amorphous oxide with a metal composition of In:Ga:Zn = 1:2:1, O atom (bonded to 2 Ga and 1 Zn; 2.87 Å from the defect) at an O vacancy (charge 0; the missing O was bonded to 1 In and 2 Ga; nearest metals Ga at 1.4 Å, In at 1.7 Å, Ga at 2.9 Å, Zn at 3.3 Å and Ga at 3.4 Å)
functional: LAK on r²SCAN geometries
remark: such values missed their lab check; a learned potential made the glass
¹⁷O quadrupole coupling constant (C_Q): 3.83 MHz

amorphous In-Ga mixed oxide with a molar In-to-Ga ratio of 1:1, O atom (bonded to 3 In and 1 Ga; 3.31 Å from the defect) at interstitial H (charge -1; as H on metal; nearest metals In at 1.8 Å, Ga at 2.1 Å, In at 2.3 Å, Ga at 3.3 Å and In at 3.4 Å)
functional: HSE06 on r²SCAN geometries
remark: such values missed their lab check; a learned potential made the glass; usually not the lowest form at this charge
¹⁷O quadrupole coupling constant (C_Q): 4.48 MHz